SiO2 on fully strained Si0.75Ge0.25(001) (a_∥ = a_Si), Si dangling bond (backed by two Si and one Ge, a centre of the Pb family) with added SH near the interface, at a depth of 0.9 Å in the Si0.75Ge0.25 from interface 1; HISS (remark: one site in one model; the site was built around H, so may be tight; a lower structure may be missing; its depth differs with its charge; not checked against measurements); passivation reaction energy (negative if exothermic) exchanging atoms with orthorhombic S8 and H2 molecules (Fermi level at mid-gap of Si0.75Ge0.25) -1.70 eV; passivation reaction energy (negative if exothermic) from H2S, releasing 1/2 H2, Fermi level at mid-gap of Si0.75Ge0.25 -1.20 eV